Within r2SCAN on HSE06 geometries, a Sr substitutional on Al in wurtzite AlN (charge 0, spin 1/2, about Cs symmetry, nucleus: Al with 4 N at 1.87 to 1.90 Å, 3.19 Å from the atom with the most spin) (remark: the isotropic part lacks core polarization) is found to have an isotropic ²⁷Al HFCC of 1.00 MHz and a ²⁷Al anisotropic hyperfine constant b (A∥ = a + 2b) of 0.70 MHz.
the In_Si–H complex near the Si(001)/HfO2 interface (3.0 Å below the upper HfO2/Si(001) interface (interface 1), in the Si) was studied in DFT-HSE06 (remark: one site in one model; its depth differs with its charge; not checked against measurements), where its dissociation energy for release of a free H atom, defect charge q = +1 in both initial and final states equals 3.47 eV, its dissociation energy for release of a free H atom, defect charge q = 0 in both initial and final states equals 3.29 eV, its energy required to remove H as a free atom with EF at the top of the Si valence band equals 3.47 eV, its hydrogen binding energy referenced to the free atom for a Fermi level in the middle of the silicon band gap (positive when bound) equals 3.05 eV and its H binding energy with respect to the isolated atom, Fermi energy at the conduction-band edge of Si (positive if binding is favourable) equals 2.49 eV.
A Ga atom (bonded to 4 O; 3.40 Å from the defect) at an O vacancy holding one H (charge -1; as H on metal; the missing O was bonded to 1 In, 1 Ga and 2 Zn; nearest metals Zn at 1.3 Å, Ga at 1.9 Å, Zn at 1.9 Å, In at 2.6 Å and Ga at 3.2 Å) in amorphous InGaZnO4 (cooled at 3 K/ps) was studied in DFT-r2SCAN (remark: not checked against measurements; a learned potential made the glass; it may ionize in a larger cell; metals trap two of the electrons, and in HSE06 such forms are almost never as stable as charge +1; without the cell's charged background, about 0.2 eV higher per unit of positive charge; with the core hole its sign may differ), where its Ga 1s BE shift (initial state only) vs. mean Ga BE of the defect-free film equals -0.20 eV and its ΔEB(Ga 1s, initial state) with respect to the same site in the defect-free cell equals -0.01 eV.
gaseous SiMe2(OH) (name: hydroxodimethylsilicon) was studied in binary-encounter-Bethe (BEB) theory on G0W0 levels//ωB97X-D3(BJ) (remark: this method missed its lab check), where its peak value of the total electron ionisation cross-section Q_ion equals 11.9 Å².
Within HSE06 ΔSCF on r2SCAN+rVV10 geometries, an O atom (in HO2; bonded to H and O) of reacted O2 (turned into HO2 (with H from the slab, on Si)) on α-cristobalite SiO2(101) (Si-H density 4.9 nm⁻²) (coverage 0.61 × 10¹⁴ cm⁻²) (remark: not checked against measurements; other products may be lower; less sure, as electrons probably drifted into a level that the hole pulls down) is found to have an oxygen 1s core-electron binding energy shift (ΔCEBE) from O bonded to 2 H in gaseous H2O of -0.09 eV.
Within r2SCAN+rVV10, XeF2(ads) on bare monoclinic-phase HfO2(001) (coverage 0.95 per nm², reacted: split into Xe (on Hf) and 2 × F (on Hf), 2 Xe-F bonds opened) (remark: not checked against measurements; the surface is metastable, as it has a lower form; other products may be lower) is found to have a reactive adsorption energy from the gas (negative if exothermic) of -4.75 eV.
Within rev-vdW-DF2, adsorbed IrF6 on Ir(111) with preadsorbed O at 7.8 atoms/nm² (in-plane cell area 1.03 nm²) is found to have a total net Bader charge summed over the adsorbate atoms of -0.99 e, a change in surface work function after adsorption of 1.34 eV and a highest harmonic wavenumber of the adsorbate of 653 1/cm.
Within LAK on r2SCAN geometries, a Ga atom (bonded to 4 O; 3.58 Å from the defect) at an O vacancy (charge +2; the missing O was bonded to 3 Ga; nearest metals Ga at 2.1 Å, Ga at 2.2 Å, Ga at 3.0 Å, Ga at 3.1 Å and Ga at 3.3 Å) in amorphous Ga2O3 (remark: such values missed their lab check; a learned potential made the glass) is found to have a ⁷¹Ga QCC (C_Q) of 19.6 MHz.
Within LAK on r2SCAN geometries, an O atom (bonded to 3 In and 1 Ga; 2.60 Å from the defect) at an O vacancy (charge 0; the missing O was bonded to 2 In and 1 Ga; nearest metals In at 1.9 Å, In at 2.1 Å, Ga at 2.2 Å, In at 3.6 Å and In at 3.6 Å) in In-Ga-O in the amorphous phase (In:Ga at. ratio 2:1) (remark: such values missed their lab check; a learned potential made the glass; it may ionize in a larger cell) is found to have a ¹⁷O C_Q of -3.18 MHz.
Within DFT-r2SCAN, a C substitutional on N in h-BN in P63/mmc (at the measured lattice, charge +1, atom: C with 3 B at 1.53 Å, part of the defect) is found to have a C Bader charge q (ground state) of -1.85 e.
A N substitutional on O next to a Si substitutional on Y in cubic Y2O3 (ground-state structure at each charge state q) was studied in DFT-HSE06 (remark: not checked against measurements), where its charge-state -2 relaxation volume, Fermi level pinned to the valence band edge equals 3.0 Å3, its relaxation volume ΔV_rel of the -2 charge state, Fermi energy at the conduction band edge equals -6.3 Å3, its min. slope of formation energy vs. (001) biaxial tensile strain across orientational variants of the defect, q = -2, EF = VBM equals -41 meV/%, its upper bound over defect orientations of the formation energy change per unit tensile biaxial strain in the (001) plane, charge -2, Fermi level at VBM equals -13 meV/%, its strain derivative of the defect formation energy for uniaxial stress along [110] (tensile strain positive), charge state -2, EF at the VBM, minimum over defect orientations equals -81 meV/% and its max ∂E_form/∂ε for [110] uniaxial stress, tension positive, maximum taken over orientations, charge state q = -2, εF = VBM equals 60 meV/%.
Within DFT-r2SCAN, a Zn atom (bonded to 4 O; 2.78 Å from the defect) at an O vacancy with one H 2.5 Å away (charge -1; as H on metal; the missing O was bonded to 2 In and 2 Zn; the metals nearest to the vacant site are In at 1.6 Å, In at 1.9 Å, In at 2.5 Å, Zn at 2.5 Å and Zn at 2.8 Å) in amorphous mixed oxide of indium, gallium and zinc in the atomic proportions 5:1:6 (remark: not checked against measurements; a learned potential made the glass; it may ionize in a larger cell; metals trap two of the electrons, and in HSE06 such forms are almost never as stable as charge +1; includes a lasting rearrangement of the glass; without the cell's charged background, about 0.2 eV higher per unit of positive charge; with the core hole its sign may differ) is found to have a Zn 1s BE shift (initial state only) vs. mean Zn BE of the defect-free film of 0.37 eV and a ΔEB(Zn 1s, initial state) with respect to the same site in the defect-free cell of 0.38 eV.